r²SCAN gives FeCoB8 [P-4m2] a formation energy of 0.16 eV/atom.
r²SCAN predicts that Cs2Ti5O10 [Cmcm] has a formation energy of -3.06 eV/atom.
r²SCAN predicts that Nb6HgAl [P4/nmm] has a formation energy of -0.04 eV/atom.
GGA-PBEsol gives LiCuAl2 [F-43m] a formation energy of -0.09 eV/atom.
r²SCAN+rVV10 predicts that MgBe3Po2Te2 [P-4m2] has a formation energy of -0.40 eV/atom.
r²SCAN gives Rb2Ba4Ti2O9 [I4/m] a formation energy of -2.92 eV/atom.
r²SCAN gives Eu3Ru2H10 [P-4m2] a formation energy of -0.43 eV/atom.
r²SCAN predicts that LiSc3Rh8Ga4 [Pm-3m] has a formation energy of -0.94 eV/atom.
r²SCAN+rVV10 predicts that (CPSF6)(C2PF6)(C2SF6)14 [P1] has a formation energy of -1.19 eV/atom.
r²SCAN predicts that Mn3Zn3B [Fd-3m] has a formation energy of -0.12 eV/atom.
r²SCAN gives layered LiNbO2 a formation energy of -2.62 eV/atom.
r²SCAN gives MgPtSi [Pnma] a formation energy of -0.77 eV/atom.
r²SCAN predicts that Li5Ni2Co3O10 [P-1] has a formation energy of -1.67 eV/atom.
r²SCAN predicts that cubic Y2O3 [Ia-3] has a formation energy of -3.87 eV/atom. When it is measured, the formation enthalpy is -1905.3 kJ/mol (298 K).
HSE predicts that BeScB3O7 [C2221] has a formation energy of -2.82 eV/atom.
r²SCAN gives Pd5AlSi [P4/mmm] a formation energy of -0.68 eV/atom.
r²SCAN predicts that Fe7Au [P4/mmm] has a formation energy of 0.03 eV/atom.
r²SCAN+D4 gives GeSe2 [P21/c] a formation energy of -0.30 eV/atom. In experiments on GeSe2 (phase not stated), the formation enthalpy is -93.2 kJ/mol (298.15 K).
r²SCAN gives MgCu2AlSi3AsP8 [P-4] a formation energy of -0.31 eV/atom.
r²SCAN predicts that TiW10Mo3S [P4/nmm] has a formation energy of -0.19 eV/atom.
r²SCAN predicts that VW8In [P4/nmm] has a formation energy of -0.01 eV/atom.
r²SCAN predicts that Sc3InO6 [R3] has a formation energy of -3.31 eV/atom.
r²SCAN+rVV10 gives AcNbO4 [P21/c] a formation energy of -3.39 eV/atom.
r²SCAN predicts that VRe3N2 [P-6m2] has a formation energy of -0.53 eV/atom.